[r2SCAN] Zn2SeS (space group P3m1, no. 156): mean Bader charge (Zn) = 0.90 e, mean Bader charge (Se) = -0.84 e, mean Bader charge (S) = -0.97 e
[r2SCAN] RaGa(BO3)F2 (space group P63/m, no. 176): mean Bader charge (Ra) = 1.76 e, mean Bader charge (Ga) = 2.04 e, mean Bader charge (B) = 2.42 e, mean Bader charge (O) = -1.52 e, mean Bader charge (F) = -0.83 e
[r2SCAN] Sr2Ru3O10 (space group P-1, no. 2): mean Bader charge (Sr) = 1.69 e, mean Bader charge (Ru) = 2.15 e, mean Bader charge (O) = -0.98 e
[r2SCAN+rVV10] BiHg4Se2Cl5 (space group P21/c, no. 14): mean Bader charge (Bi) = 1.76 e, mean Bader charge (Hg) = 0.47 e, mean Bader charge (Se) = -0.21 e, mean Bader charge (Cl) = -0.65 e
[r2SCAN] YMg4Pd2 (space group P42/mnm): mean Bader charge (Y) = 1.67 e, mean Bader charge (Mg) = 1.38 e, mean Bader charge (Pd) = -3.60 e
[r2SCAN] V3Co2Pt3 (space group Pmmm): mean Bader charge (V) = 1.07 e, mean Bader charge (Co) = -0.02 e, mean Bader charge (Pt) = -1.06 e
[r2SCAN+rVV10] Ba6PTe2I3 (space group C2/m, no. 12): mean Bader charge (Ba) = 1.29 e, mean Bader charge (P) = -2.01 e, mean Bader charge (Te) = -1.50 e, mean Bader charge (I) = -0.92 e
[r2SCAN] KLi2ScCl6 (space group R3, no. 146): mean Bader charge (K) = 0.86 e, mean Bader charge (Li) = 0.92 e, mean Bader charge (Sc) = 2.03 e, mean Bader charge (Cl) = -0.79 e
[r2SCAN] Y2Pd4Zn5 (space group Fmmm, no. 69): mean Bader charge (Y) = 1.77 e, mean Bader charge (Pd) = -0.92 e, mean Bader charge (Zn) = 0.03 e
[r2SCAN+U] Cs2LiTiF6 (space group C2/m, no. 12): mean Bader charge (Cs) = 0.93 e, mean Bader charge (Li) = 0.91 e, mean Bader charge (Ti) = 2.16 e, mean Bader charge (F) = -0.82 e
[r2SCAN] Sr3CaMn2O5S2 (space group I-4m2, no. 119): mean Bader charge (Sr) = 1.58 e, mean Bader charge (Ca) = 1.47 e, mean Bader charge (Mn) = 1.71 e, mean Bader charge (O) = -1.32 e, mean Bader charge (S) = -1.50 e
[r2SCAN+rVV10] TlAg2RuCl6 (space group R-3, no. 148): mean Bader charge (Tl) = 0.76 e, mean Bader charge (Ag) = 0.60 e, mean Bader charge (Ru) = 1.22 e, mean Bader charge (Cl) = -0.53 e
[r2SCAN] Rb2KRhF6 (space group I4/m, no. 87): mean Bader charge (Rb) = 0.92 e, mean Bader charge (K) = 0.89 e, mean Bader charge (Rh) = 1.65 e, mean Bader charge (F) = -0.73 e
[r2SCAN] Ta2Nb2Pd (space group I4/mmm, no. 139): mean Bader charge (Ta) = 0.49 e, mean Bader charge (Nb) = 0.14 e, mean Bader charge (Pd) = -1.26 e
[r2SCAN] NdNi2Si2 (space group I4/mmm, no. 139): mean Bader charge (Nd) = 1.57 e, mean Bader charge (Ni) = -0.54 e, mean Bader charge (Si) = -0.24 e
[r2SCAN] CaNi6Zn6 (space group Immm): mean Bader charge (Ca) = 1.36 e, mean Bader charge (Ni) = -0.35 e, mean Bader charge (Zn) = 0.12 e
[r2SCAN] CaPd6Sn4 (space group P-6m2, no. 187): mean Bader charge (Ca) = 1.42 e, mean Bader charge (Pd) = -0.53 e, mean Bader charge (Sn) = 0.44 e
[r2SCAN] Yb (space group P63/mmc, no. 194): mean Bader charge (Yb) = 0.00 e
[r2SCAN] La5Mg3 (space group P4/mmm, no. 123): mean Bader charge (La) = 0.40 e, mean Bader charge (Mg) = -0.67 e
[r2SCAN+rVV10] K2UZr2Te6 (space group C2/m): mean Bader charge (K) = 0.80 e, mean Bader charge (U) = 1.68 e, mean Bader charge (Zr) = 1.73 e, mean Bader charge (Te) = -1.12 e
[r2SCAN] LaCr2P2 (space group I4/mmm, no. 139): mean Bader charge (La) = 1.57 e, mean Bader charge (Cr) = 0.74 e, mean Bader charge (P) = -1.52 e
[r2SCAN+rVV10] RbCuHgCl4 (space group P21/m, no. 11): mean Bader charge (Rb) = 0.88 e, mean Bader charge (Cu) = 0.72 e, mean Bader charge (Hg) = 0.79 e, mean Bader charge (Cl) = -0.60 e
[r2SCAN+U+rVV10] TlFe2I8 (space group C2/m): mean Bader charge (Tl) = 0.70 e, mean Bader charge (Fe) = 1.13 e, mean Bader charge (I) = -0.37 e
[r2SCAN] Rb3BaZn2F9 (space group P-3m1, no. 164): mean Bader charge (Rb) = 0.90 e, mean Bader charge (Ba) = 1.69 e, mean Bader charge (Zn) = 1.50 e, mean Bader charge (F) = -0.82 e
[r2SCAN+rVV10] C18H14Cl2PdS2 (space group P-1, no. 2): mean Bader charge (Pd) = 0.52 e, mean Bader charge (C) = -0.05 e, mean Bader charge (H) = 0.08 e, mean Bader charge (S) = 0.23 e, mean Bader charge (Cl) = -0.56 e
[r2SCAN] CaZr3N4 (space group P63/mmc, no. 194): mean Bader charge (Ca) = 1.40 e, mean Bader charge (Zr) = 2.10 e, mean Bader charge (N) = -1.92 e
[r2SCAN] CdSiN2 (space group Pna21, no. 33): mean Bader charge (Cd) = 1.06 e, mean Bader charge (Si) = 3.18 e, mean Bader charge (N) = -2.12 e
[r2SCAN+U+rVV10] Mn(OH)Br (space group C2/m, no. 12): mean Bader charge (Mn) = 1.48 e, mean Bader charge (O) = -1.35 e, mean Bader charge (H) = 0.59 e, mean Bader charge (Br) = -0.72 e
[r2SCAN] TiPd6In5 (space group Cmmm, no. 65): mean Bader charge (Ti) = 1.52 e, mean Bader charge (Pd) = -0.72 e, mean Bader charge (In) = 0.56 e
[r2SCAN] Hf4FeNi (space group I422, no. 97): mean Bader charge (Hf) = 0.89 e, mean Bader charge (Fe) = -1.73 e, mean Bader charge (Ni) = -1.83 e
[r2SCAN] ZrTa4Ir5 (space group P4/mmm, no. 123): mean Bader charge (Zr) = 1.48 e, mean Bader charge (Ta) = 1.35 e, mean Bader charge (Ir) = -1.37 e
[r2SCAN] ScMg3Ag4 (space group P4/mmm, no. 123): mean Bader charge (Sc) = 1.56 e, mean Bader charge (Mg) = 1.55 e, mean Bader charge (Ag) = -1.55 e